{"compound": "rhombohedral BaTiO₃", "system": "F_O", "method": "r2SCAN with HSE06 band edges", "remark": "this method missed its lab check on levels", "zero phonon line (hole capture at charge 0) [eV]": 3.53, "relaxation energy (hole capture at charge 0) [eV]": 0.65, "mean phonon energy (hole capture at charge 0) [meV]": 69, "lower bound on the Huang Rhys factor (hole capture at charge 0)": 9.5, "classical barrier to nonradiative capture (hole capture at charge 0) [eV]": 3.17, "emission width at 300 K (hole capture at charge 0) [eV]": 0.54}
{"compound": "Ge-substituted ScSi(010) (Sc-terminated, one Sc → Ge, site depth 4.8 Å)", "system": "axes c < a < b", "method": "rev-vdW-DF2", "remark": "run without spin, though it may be magnetic", "height of Ge above the clean surface's top atoms [Å]": -4.63, "displacement of Ge from the lattice site [Å]": 0.20, "distance from Ge to the nearest Si [Å]": 2.65, "Bader charge of Ge [e]": -0.09, "largest displacement of a host atom [Å]": 0.10}
{"compound": "rutile SnO₂", "system": "V_O, charge +1, spin 1/2, about C2v symmetry, nucleus: Sn with 6 O at 2.05 to 2.09 Å, 3.7 Å from the atom with the most spin, mean of 4 alike", "method": "HSE06", "remark": "the isotropic part lacks core polarization", "principal ¹¹⁹Sn hyperfine value (smallest in size) [MHz]": -235, "principal ¹¹⁹Sn hyperfine value (middle in size) [MHz]": -235, "principal ¹¹⁹Sn hyperfine value (largest in size) [MHz]": -245}
{"compound": "dried amorphous SiO₂ surface with strained, exposed Si and a free OH density of 1.4 nm⁻²", "system": "Hf atom (bonded to 4 N, and to O of the surface) of intact adsorbed Hf(NEtMe)4, coverage 0.69 × 10¹⁴ cm⁻²", "method": "r2SCAN+rVV10", "remark": "one small patch, and a learned potential made the glass; the surface is metastable, as it has a lower form; at best metastable, as a reacted form is lower", "shortest bond length Hf-N [Å]": 2.04, "longest bond length Hf-N [Å]": 2.34, "bond length Hf-O (to the surface) [Å]": 2.28, "height above the adsorbate-free surface's top heavy atom [Å]": 1.4}
{"compound": "a-InZnO (In:Zn = 2:1)", "system": "In atom (bonded to 6 O; 3.30 Å from the defect) at interstitial H (charge -1; as a hydroxyl; nearest metals Zn at 2.3 Å, Zn at 2.5 Å, In at 2.7 Å, In at 2.9 Å and In at 2.9 Å)", "method": "LAK on r2SCAN geometries", "remark": "such values missed their lab check, which had only other elements; a learned potential made the glass; it may ionize in a larger cell; metals trap two of the electrons, and in HSE06 such forms are almost never as stable as charge +1; includes a lasting rearrangement of the glass", "quadrupole coupling C_Q of ¹¹⁵In [MHz]": 253}
{"compound": "H_i defect in amorphous In-Ga-Zn oxide, cation ratio In:Ga:Zn = 1:1:2", "system": "N = 162 atoms, sample 4, EF − E_CBM = 0, with respect to ½H₂", "method": "HSE06 (relaxed in HSE06)", "remark": "a learned potential made the glass; not checked against measurements; includes a lasting rearrangement of the glass", "formation energy at the most stable site (charge -1, as a hydroxyl beside two trapped electrons) [eV]": -0.43}
{"compound": "amorphous In-Zn oxide (In:Zn = 5:1)", "system": "O atom (bonded to 4 In; 3.72 Å from the defect) at an O vacancy (charge 0; the missing O was bonded to 3 In; nearest metals In at 1.9 Å, In at 2.5 Å, In at 2.5 Å, In at 3.1 Å and In at 3.3 Å)", "method": "r²SCAN", "remark": "such values missed their lab check; a learned potential made the glass; it may ionize in a larger cell", "quadrupole coupling C_Q of ¹⁷O [MHz]": 2.18, "field-gradient asymmetry η": 0.61}
{"compound": "TiSi2", "space_group": "Cmcm", "system": "free-standing 0.53 nm thick (001) film, 3 atomic layers, 300 K, current along [100]", "method": "r²SCAN", "remark": "not checked against measurements", "ballistic conductance per width [G₀/nm]": 5.83, "ballistic conductance per cross-sectional area [×10¹⁵ S/m²]": 0.845, "ratio to the bulk's ballistic conductance per area": 2.33, "ratio to the bulk's conductivity (at the same constant relaxation time)": 2.76}
{"compound": "GeSi₃", "space_group": "P-4m2", "system": "Feᵢ, chemically ordered alloy, growth conditions giving the lowest formation energy, Δμ(Fe) = -0.84 eV with respect to elemental Fe", "method": "r2SCAN with HSE06 band edges", "remark": "a lower state may be missing; not checked against measurements", "formation energy with Fermi level at valence band top (charge +1) [eV]": 2.19, "formation energy with Fermi level at valence band top (charge 0) [eV]": 2.52, "formation energy with Fermi level in mid gap [eV]": 2.52}
{"compound": "clean (110) surface of tungsten", "system": "reaction [C2H3O2]* + Ru(tmm)(CO)3 → [C2H3O2]Ru(tmm)(CO)2* + CO (Ru(tmm)(CO)3 = tricarbonyl(trimethylenemethane)ruthenium) at a full inhibitor layer of acetic acid (bound by AcOH → C2H3O2* + ½ H2; 7.4 per nm²), 10 Pa gas pressure, 1.48 nm² cell", "method": "transition-state theory on rev-vdW-DF2//r2SCAN+rVV10", "remark": "not checked against measurements; an unconfirmed saddle; with estimated vibrations", "Arrhenius activation energy of the reaction from the adsorbed state (250 °C) [eV]": 1.54, "log10 of the rate constant of the reaction from the adsorbed state in s⁻¹ (250 °C)": -4.5, "log10 of the reverse rate constant in s⁻¹ (250 °C)": 6.2, "log10 of the reaction probability per collision (250 °C)": -20.2}
{"compound": "Ge", "system": "interstitial sulfur (Sᵢ) diffusion, path: the lowest for long-range travel, charge 0", "method": "DD-r2SCAN", "remark": "the same calculation in r2SCAN missed its lab check", "migration volume (positive if pressure raises the barrier) [Å³]": 3.8, "slope of the migration barrier with tensile biaxial strain in the (001) plane (minimum over orientations) [meV/%]": -66, "slope of the migration barrier with tensile biaxial strain in the (001) plane (maximum over orientations) [meV/%]": 49, "slope of the migration barrier with tensile strain under uniaxial stress along [110] (minimum over orientations) [meV/%]": -64, "slope of the migration barrier with tensile strain under uniaxial stress along [110] (maximum over orientations) [meV/%]": 50}
{"compound": "Si₄O₅N₂ (amorphous)", "system": "one HCl molecule, most stable site in a single supercell, center 3.09 Å from the nearest unperturbed host atom, shortest guest–host distance d(H–O) = 1.89 Å", "method": "PBE0-D3(BJ) on r2SCAN+rVV10 geometries", "remark": "not checked against measurements; a learned potential made the glass; for the intact gas, which may also react with the glass", "solution energy (from the free gas, negative if bound) [eV]": -0.47}
{"compound": "MoHCl₂ + H⁻ channel of DEA to gaseous MoH₂Cl₂", "method": "r2SCAN-D4//ωB97X-D3(BJ)", "remark": "not checked against measurements", "thermochemical threshold energy at 0 K [eV]": 1.89}
{"compound": "Mg₅Tl₂ intermetallic", "space_group": "Ibam", "system": "r2SCAN-relaxed structure, c < a < b", "method": "PBEsol + Boltzmann transport with a constant mean free path", "remark": "the same calculation in r2SCAN missed its lab check", "ordinary weak-field Hall coefficient at 295 K (negative if electron-like) (field along a) [×10⁻¹⁰ m³/C]": -1.99, "ordinary weak-field Hall coefficient at 295 K (negative if electron-like) (field along b) [×10⁻¹⁰ m³/C]": -0.777, "ordinary weak-field Hall coefficient at 295 K (negative if electron-like) (field along c) [×10⁻¹⁰ m³/C]": 0.435, "ordinary weak-field Hall coefficient at 295 K (negative if electron-like) (averaged over directions) [×10⁻¹⁰ m³/C]": -0.778}
{"compound": "amorphous In-Ga-Zn oxide (In:Ga:Zn = 3:1:2)", "system": "Zn atom (bonded to 4 O; 3.71 Å from the defect) at an O vacancy holding one H (charge -1; as H on metal; the missing O was bonded to 2 In and 2 Zn; nearest metals In at 1.3 Å, In at 1.7 Å, In at 2.8 Å, Zn at 3.8 Å and Ga at 3.8 Å)", "method": "LAK on r2SCAN geometries", "remark": "such values missed their lab check; a learned potential made the glass; metals trap two of the electrons, and in HSE06 such forms are almost never as stable as charge +1", "quadrupole coupling C_Q of ⁶⁷Zn [MHz]": -29.7}
{"compound": "hydrogenated amorphous silicon carbon nitride (SiCN:H) with 21 at.% H (model composition Si₄₆N₃₂C₂₆H₂₈)", "system": "reaction Si-H + HF → Si-F + H2 of one molecule with one Si-H bond, scissile bond 1.49 Å, one site picked for a low-lying TS, Si reaction center bound to 1 H, 1 N and 2 C, departing H bound to 1 Si", "method": "r2SCAN on r2SCAN+rVV10 geometries", "remark": "barely checked against measurements; the glass is a bond-switching model; other bonds change too; this glass's gap and easiest reactions may be those of defects; probably about 0.2 eV too low, to judge by coupled cluster on molecules; the highest of 2 saddles; a higher saddle may lie on the way", "transition-state energy (relative to the free gas and the empty glass) [eV]": 0.42, "activation barrier (from the molecule's lowest state beside the bond) [eV]": 0.73}